DFT (r2SCAN) predicts that tetragonal TaW5Mo4 intermetallic (P4/mmm) (ε_biax = +3% in the (001) plane, all other strains zero) has an optical reflectance for 589 nm light of 56.93 %, a real part of the complex refractive index at 589 nm of 3.725, an imaginary part of the refractive index at 589 nm of 3.503, a real part of the complex refractive index at 193 nm of 0.997 and an imaginary part of the refractive index at 193 nm of 3.098. DFT-PBEsol predicts that SnGe5Se5Te (P2/m) (at 1 GPa) has an optical reflectance for 589 nm light of 76.24 %, a real part of the complex refractive index at 589 nm of 3.635, an imaginary part of the refractive index at 589 nm of 6.303, a real part of the complex refractive index at 193 nm of 1.433 and an imaginary part of the refractive index at 193 nm of 1.728. LAK predicts that orthorhombic MoSi2 (moly disilicide) (Pnma) has an optical reflectance for 589 nm light of 43.10 %, a real part of the complex refractive index at 589 nm of 4.646, an imaginary part of the refractive index at 589 nm of 0.885, a real part of the complex refractive index at 193 nm of 2.935 and an imaginary part of the refractive index at 193 nm of 3.471. In the lab, MoSi2 (C11b, I4/mmm) shows a refractive index of 2.282 (single crystal, at 288.3 nm, along c, ellipsometry). DFT-PBEsol gives monoclinic PdAuAg2Bi6 intermetallic (P2) an optical reflectance for 589 nm light of 70.17 %, a real part of the complex refractive index at 589 nm of 2.395, a real part of the complex refractive index at 193 nm of 0.739 and an imaginary part of the refractive index at 193 nm of 1.985. evGW0@r2SCAN predicts that orthorhombic TlSbF8 (Amm2) has an optical reflectance for 589 nm light of 4.071 %, a real part of the complex refractive index at 589 nm of 1.506, an imaginary part of the refractive index at 589 nm of 0.000, a real part of the complex refractive index at 193 nm of 1.667 and an imaginary part of the refractive index at 193 nm of 0.142. rev-vdW-DF2 predicts that hexagonal SnHgSeTe (P6_3mc) (at a pressure of 4.5 GPa) has an optical reflectance for 589 nm light of 42.56 %, a real part of the complex refractive index at 589 nm of 3.851, an imaginary part of the refractive index at 589 nm of 1.812, a real part of the complex refractive index at 193 nm of 1.094 and an imaginary part of the refractive index at 193 nm of 2.067. HSE06+BSE predicts that orthorhombic magnesium silicon nitride has an optical reflectance for 589 nm light of 13.18 % and a real part of the complex refractive index at 589 nm of 2.140. DFT-PBEsol gives cubic strontium manganese niobium oxide (Sr2MnNbO6) (Fm-3m) (initial space group: Fm-3m) (remark: doubtful) an optical reflectance for 589 nm light of 15.10 %, a real part of the complex refractive index at 589 nm of 2.232, an imaginary part of the refractive index at 589 nm of 0.267, a real part of the complex refractive index at 193 nm of 1.544 and an imaginary part of the refractive index at 193 nm of 1.150. WC gives L12 Pt3Ti (Pm-3m) (uniaxial [110] strain of -2%) an optical reflectance for 589 nm light of 60.93 %, a real part of the complex refractive index at 589 nm of 5.416, an imaginary part of the refractive index at 589 nm of 3.780, a real part of the complex refractive index at 193 nm of 1.383 and an imaginary part of the refractive index at 193 nm of 1.846. TASK gives tetragonal indium gallium aluminum arsenide (In4Ga3AlAs8) (P-4m2) (remark: doubtful) an optical reflectance for 589 nm light of 29.99 %, a real part of the complex refractive index at 589 nm of 3.395, an imaginary part of the refractive index at 589 nm of 0.284 and a real part of the complex refractive index at 193 nm of 1.681. DFT (r2SCAN) gives orthorhombic SrMg2Pd intermetallic (Cmcm) an optical reflectance for 589 nm light of 65.62 %, a real part of the complex refractive index at 589 nm of 1.313, an imaginary part of the refractive index at 589 nm of 3.151, a real part of the complex refractive index at 193 nm of 0.695 and an imaginary part of the refractive index at 193 nm of 1.126. DFT-PBEsol gives rhombohedral MnBO3 (R-3c) an optical reflectance for 589 nm light of 12.82 %, a real part of the complex refractive index at 589 nm of 1.958, an imaginary part of the refractive index at 589 nm of 0.484, a real part of the complex refractive index at 193 nm of 1.627 and an imaginary part of the refractive index at 193 nm of 0.719. rev-vdW-DF2 gives HfSe3 (P21/m) (-2% biaxial strain in the (001) plane) an optical reflectance for 589 nm light of 33.55 %, a real part of the complex refractive index at 589 nm of 2.876, an imaginary part of the refractive index at 589 nm of 1.513, a real part of the complex refractive index at 193 nm of 1.858 and an imaginary part of the refractive index at 193 nm of 2.224. rev-vdW-DF2 predicts that trigonal W2TiS2Se4 (P3m1) has an optical reflectance for 589 nm light of 39.59 %, a real part of the complex refractive index at 589 nm of 4.230, an imaginary part of the refractive index at 589 nm of 0.808, a real part of the complex refractive index at 193 nm of 1.552 and an imaginary part of the refractive index at 193 nm of 2.030. DFT (r2SCAN) gives B2 RhSc an optical reflectance for 589 nm light of 54.35 %, an imaginary part of the refractive index at 589 nm of 2.733 and a real part of the complex refractive index at 193 nm of 1.106. DFT (r2SCAN) gives hexagonal Ti3CrC2N2 (P-6m2) (at the lattice parameters of CrMo3C2N2) an optical reflectance for 589 nm light of 48.18 %, a real part of the complex refractive index at 589 nm of 3.617, an imaginary part of the refractive index at 589 nm of 2.570, a real part of the complex refractive index at 193 nm of 2.210 and an imaginary part of the refractive index at 193 nm of 2.044. DFT-PBEsol gives orthorhombic tantalum zirconium titanium nitride (TaZr2TiN2) (Amm2) an optical reflectance for 589 nm light of 50.89 %, a real part of the complex refractive index at 589 nm of 3.356, an imaginary part of the refractive index at 589 nm of 2.891, a real part of the complex refractive index at 193 nm of 1.838 and an imaginary part of the refractive index at 193 nm of 2.148. DFT-PBEsol predicts that cubic strontium mercury germanide (Sr2HgGe) (Pm-3m) (remark: doubtful) has an optical reflectance for 589 nm light of 53.37 %, a real part of the complex refractive index at 589 nm of 1.888, an imaginary part of the refractive index at 589 nm of 2.803 and an imaginary part of the refractive index at 193 nm of 1.447. BEEF-vdW predicts that rhombohedral Sn3S2SeTe3 (R3) has an optical reflectance for 589 nm light of 26.04 %, a real part of the complex refractive index at 589 nm of 2.752, an imaginary part of the refractive index at 589 nm of 0.897, a real part of the complex refractive index at 193 nm of 0.902 and an imaginary part of the refractive index at 193 nm of 2.124. mBJ predicts that trigonal elemental selenium (P3_121) (applied [11-20]–[0001] shear of +3%) has an optical reflectance for 589 nm light of 28.64 %, a real part of the complex refractive index at 589 nm of 3.272, an imaginary part of the refractive index at 589 nm of 0.304, a real part of the complex refractive index at 193 nm of 1.882 and an imaginary part of the refractive index at 193 nm of 0.906. When unstrained Se (trigonal, P3121) is measured, the refractive index is 2.79 (single crystal, at 1060 nm, in the basal plane, 296 K). DFT (r2SCAN) predicts that Sc3As2Se (P-3m1) has an optical reflectance for 589 nm light of 32.93 %, a real part of the complex refractive index at 589 nm of 3.096, an imaginary part of the refractive index at 589 nm of 1.299, a real part of the complex refractive index at 193 nm of 1.846 and an imaginary part of the refractive index at 193 nm of 1.790. DFT-PBEsol gives NbNi2Si (Fm-3m) (remark: doubtful: two programs disagree under PBEsol) an optical reflectance for 589 nm light of 41.65 %, a real part of the complex refractive index at 589 nm of 3.811, an imaginary part of the refractive index at 589 nm of 1.725 and an imaginary part of the refractive index at 193 nm of 2.172. MS-B86bl gives orthorhombic Zr2Al3 intermetallic (Fdd2) (under biaxial strain of -1% in the (001) plane) an optical reflectance for 589 nm light of 51.28 %, a real part of the complex refractive index at 589 nm of 3.446, an imaginary part of the refractive index at 589 nm of 2.920, a real part of the complex refractive index at 193 nm of 1.525 and an imaginary part of the refractive index at 193 nm of 2.744. DFT (r2SCAN) predicts that rhombohedral sodium gallium telluride (NaGaTe2) (R-3m) has an optical reflectance for 589 nm light of 37.22 %, a real part of the complex refractive index at 589 nm of 3.970, an imaginary part of the refractive index at 589 nm of 0.771, a real part of the complex refractive index at 193 nm of 1.181 and an imaginary part of the refractive index at 193 nm of 2.136.